First-principles data

HSE06 ΔSCF on r2SCAN+rVV10 geometries predicts that a W atom (in Cl3H2NW; bonded to N and 3 Cl, and to 2 O of the surface) of the adsorbed product of the step O-WCl4* + NH3 → O-WCl3(NH2)* + HCl (earlier: WCl5 binds at O-H and loses Cl as HCl) on α-cristobalite SiO$_{2}$ (101) with silanol number α$_{OH}$ = 4.9 nm⁻² (single silanols) (0.61 nm⁻² coverage) (remark: not checked against measurements; the product may have lower forms; about the mean of a spin-split line; less sure for a transition metal in a compound) has a core-level W 4f7/2 binding-energy shift (relative to W bonded to 6 F in gaseous WF6) of -5.54 eV.
r2SCAN+rVV10 predicts that a substrate-free HfO$_{2}$ film with a thickness of 5 cation layers, cut parallel to the (111) plane of the polar Pca21 crystal (polar axis: c, substitution: 3 O → 2 N, substitutions per face per cell: 1, cell area: 45 Å²) (remark: not checked against measurements) has a mean bond length of O bound to 4 cations (at the polarization's negative face) of 2.16 Å and a mean Bader charge of O bound to 4 cations (at the polarization's negative face) of -1.35 e.